Simulation summary

LiTiF5 [Immm]
functional: r²SCAN shifted to the HSE06 gap
refractive index at long wavelengths: 1.53
electronic permittivity: 2.34
refractive index at 589 nm: 1.55
birefringence at long wavelengths: 0.113
birefringence at 589 nm: 0.122
Abbe number: 44

Ba7Sr5W4N16 [P2_1]
functional: r²SCAN shifted to the HSE06 gap
refractive index at long wavelengths: 2.26
electronic permittivity: 5.13
refractive index at 589 nm: 2.37
birefringence at long wavelengths: 0.034
birefringence at 589 nm: 0.040
Abbe number: 15

Co5GaS8 [F-43m]
functional: r²SCAN shifted to the HSE06 gap
refractive index at long wavelengths: 3.77
electronic permittivity: 14.2
refractive index at 589 nm: 3.91
onset of direct absorption at 1 per μm: 1.11 eV
calculated onset above band gap: 0.37 eV
onset of direct absorption at 10 per μm: 1.52 eV

MnTiO4 [P2_1/c]
functional: r²SCAN+U shifted to the HSE06 gap
refractive index at long wavelengths: 2.62
electronic permittivity: 6.84
refractive index at 589 nm: 2.82
birefringence at long wavelengths: 0.159
birefringence at 589 nm: 0.165
onset of direct absorption at 1 per μm: 2.93 eV

Cs2RbSmF6 [P2_1/c]
functional: r²SCAN shifted to the HSE06 gap
refractive index at long wavelengths: 1.47
electronic permittivity: 2.15
refractive index at 589 nm: 1.47
birefringence at long wavelengths: 0.002
birefringence at 589 nm: 0.002
Abbe number: 85

anti-Ruddlesden-Popper Ca4Sb2O
functional: r²SCAN+rVV10 shifted to the HSE06 gap
refractive index at long wavelengths: 2.76
electronic permittivity: 7.63
refractive index at 589 nm: 3.24
birefringence at long wavelengths: 0.090
birefringence at 589 nm: 0.175
onset of direct absorption at 1 per μm: 1.84 eV

C11H14N2O6S [P21]
functional: r²SCAN+rVV10 shifted to the HSE06 gap
refractive index at long wavelengths: 1.67
electronic permittivity: 2.78
refractive index at 589 nm: 1.70
birefringence at long wavelengths: 0.175
birefringence at 589 nm: 0.203
Abbe number: 29

C24H27N3O8SZn [P1]
functional: r²SCAN+rVV10 shifted to the HSE06 gap
refractive index at long wavelengths: 1.78
electronic permittivity: 3.17
refractive index at 589 nm: 1.85
birefringence at long wavelengths: 0.367
birefringence at 589 nm: 0.480
Abbe number: 13

K3SnTe3 [P2_1/c]
functional: r²SCAN+rVV10 shifted to the HSE06 gap
refractive index at long wavelengths: 2.33
electronic permittivity: 5.44
refractive index at 589 nm: 3.00
birefringence at long wavelengths: 0.093
birefringence at 589 nm: 0.857
onset of direct absorption at 1 per μm: 2.07 eV

Rb2MgTiS4 [I-4]
functional: r²SCAN+rVV10 shifted to the HSE06 gap
refractive index at long wavelengths: 2.05
electronic permittivity: 4.21
refractive index at 589 nm: 2.17
birefringence at long wavelengths: 0.104
birefringence at 589 nm: 0.126
Abbe number: 11

Ce2HTe2F [P-6m2]
functional: r²SCAN shifted to the HSE06 gap
refractive index at long wavelengths: 2.56
electronic permittivity: 6.54
refractive index at 589 nm: 2.78
birefringence at long wavelengths: 0.120
birefringence at 589 nm: 0.175
onset of direct absorption at 1 per μm: 2.30 eV

Ga2CrVO6 [R3]
functional: r²SCAN+U shifted to the HSE06 gap
refractive index at long wavelengths: 2.08
electronic permittivity: 4.31
refractive index at 589 nm: 2.13
birefringence at long wavelengths: 0.020
birefringence at 589 nm: 0.021
Abbe number: 24

C11H10N2O2 [P2_1]
functional: r²SCAN+rVV10 shifted to the HSE06 gap
refractive index at long wavelengths: 1.78
electronic permittivity: 3.17
refractive index at 589 nm: 1.83
birefringence at long wavelengths: 0.254
birefringence at 589 nm: 0.294
Abbe number: 23

Sr2ZrTe4 [Pbam]
functional: r²SCAN+rVV10 shifted to the HSE06 gap
refractive index at long wavelengths: 2.95
electronic permittivity: 8.71
refractive index at 589 nm: 3.74
birefringence at long wavelengths: 0.275
birefringence at 589 nm: 0.724
onset of direct absorption at 1 per μm: 1.27 eV

CuTh2(PO4)3 [C2/c]
functional: r²SCAN shifted to the HSE06 gap
refractive index at long wavelengths: 1.74
electronic permittivity: 3.02
refractive index at 589 nm: 1.76
birefringence at long wavelengths: 0.017
birefringence at 589 nm: 0.016
Abbe number: 52

Rb2TlErF6 [P2_1/c]
functional: r²SCAN shifted to the HSE06 gap
refractive index at long wavelengths: 1.54
electronic permittivity: 2.36
refractive index at 589 nm: 1.55
birefringence at long wavelengths: 0.003
birefringence at 589 nm: 0.004
Abbe number: 48